Calculated properties

PBEsol run on Zr4Hf2CN5 (C2/m) finished: density of states within about 0.4 eV of the Fermi level = 0.290 states/eV per atom, energy of mixing from Hf6CN5 and Zr6CN5 in the C2/m structure = -5.753 meV/atom
PBE run on Ni5Hf (F-43m), Pt replacing Ni (16-fold site), 1 out of 20 (remark: doubtful) finished: density of states within about 0.4 eV of the Fermi level = 1.062 states/eV per atom
r2SCAN run on Co3S4 (Fd-3m) (remark: doubtful: the cells may be in different spin or electronic states, so their differences needn't come from the stated change) finished: density of states within about 0.4 eV of the Fermi level = 0.640 states/eV per atom
PBE+D3(BJ) run on Pt2SnSe6 (C2/m) (remark: doubtful: the average over energy may be far from the value at the Fermi level itself, and can even change the other way) finished: density of states within about 0.4 eV of the Fermi level = 0.071 states/eV per atom
PBE run on Ti6CP5 (P2/m) finished: density of states within about 0.4 eV of the Fermi level = 0.554 states/eV per atom
revPBE run on VSc3KP4 (P-43m), neutral K vacancy defect, 36 atoms per supercell (remark: doubtful) finished: density of states within about 0.4 eV of the Fermi level = 0.913 states/eV per atom
PBE run on NiMn2Pt2CoFe2 (C2/m) finished: density of states within about 0.4 eV of the Fermi level = 1.119 states/eV per atom, spin polarisation near the Fermi level = -27.44 %, largest spin moment on one atom = 3.303 μB, energy of mixing from Fe2CoPt2Ni3 and Fe2CoPt2Mn3 in the C2/m structure = -14.12 meV/atom
PBEsol run on PbAgPt (Imma) finished: density of states within about 0.4 eV of the Fermi level = 0.571 states/eV per atom